Simulation summary

rhombohedral cesium lead trifluoride
functional: DFT (r2SCAN)
max. thickness-shear k²: 29.3 %

CaLu<sub>2</sub>Po<sub>4</sub> in P2/m
functional: r2SCAN+rVV10
maximum eigenvalue of the hole effective-mass tensor: 0.81 m0
separation ΔE between the top valence band and the next lower band at the hole band edge: 0.02 eV
smallest splitting between the lowest and next conduction bands near the conduction band minimum: 1.26 eV
smallest energy separation to the next band among states near the valence band maximum: 0.01 eV

Cs<sub>2</sub>SnH<sub>2</sub>F<sub>4</sub> in C2/m
functional: r2SCAN+rVV10
¹¹⁹Sn QS: 3.58 mm/s

Re<sub>3</sub>Os in P6<sub>3</sub>/mmc
functional: DFT (r2SCAN)
lowest principal resistivity ρ<sub>min</sub> at 300 K (phonon scattering only): 11.54 uOhm cm

KLaZn<sub>2</sub>O<sub>4</sub> in P-3m1
functional: DFT (r2SCAN)
net magnetic moment μ: 0.00 Bohr magnetons per atom

PbBi<sub>2</sub>Se<sub>4</sub> in R-3m
functional: r2SCAN+rVV10
remark: without LO-TO splitting
highest Γ-point phonon frequency: 178 1/cm

Sr<sub>3</sub>O<sub>2</sub>(O<sub>2</sub>) in Imm2
functional: DFT (r2SCAN)
optical permittivity ε<sub>opt</sub>: 3.32
lowest optical phonon frequency at Γ: 89 1/cm
highest phonon frequency at Γ with the non-analytical term correction: 1003 1/cm
ω<sub>min</sub> of the polar optical modes: 89 1/cm
static birefringence Δn(0): 0.37

InSnBr<sub>3</sub> in R3c
functional: r2SCAN+rVV10
E<sub>f</sub>: -0.76 eV per atom

BaUO2F4 in P-1
functional: DFT (r2SCAN)
E<sub>f</sub>: -3.77 eV per atom

HoAlSiO in P4/nmm
functional: DFT (r2SCAN)
E<sub>f</sub>: -1.77 eV per atom

Ga<sub>2</sub>Al<sub>7</sub> in Cmmm
functional: DFT (PBEsol)
average linear CTE at 300 K from full quasi-harmonic PBEsol calculations: 27.1 ppm/K
proportion of the expansion from γ > 0 modes offset by γ < 0 modes at 300 K in PBEsol: 0.0 %

SrTi(PO<sub>4</sub>)<sub>2</sub> in C2/c
functional: r2SCAN with independent particles and HSE06's gap, at long wavelengths
independent-particle birefringence Δn in the long-wavelength limit: 0.066
n(0) (IPA): 1.78

MgTaN<sub>2</sub> in P6<sub>3</sub>/mmc
functional: r2SCAN, from the optical spectrum
intraband plasma frequency: 2.66 eV

YSI in Pmmn
functional: r2SCAN+rVV10
maximum eigenvalue of the hole effective-mass tensor: 1.30 m0
separation ΔE between the top valence band and the next lower band at the hole band edge: 0.20 eV
smallest splitting between the lowest and next conduction bands near the conduction band minimum: 0.08 eV
smallest energy separation to the next band among states near the valence band maximum: 0.00 eV
energy of the lowest opposite-spin conduction state above the conduction band minimum: 0.00 eV
splitting between the spin-up and spin-down valence band maxima: 0.00 eV

YZn<sub>2</sub>Ge<sub>2</sub> in I4/mmm
functional: DFT (r2SCAN)
E<sub>f</sub>: -0.38 eV per atom

Li<sub>5</sub>Al<sub>3</sub>Si<sub>2</sub>P<sub>2</sub> in P-4m2
functional: hybrid DFT (HSE06)
atomic volume: 16.6 Å^3/atom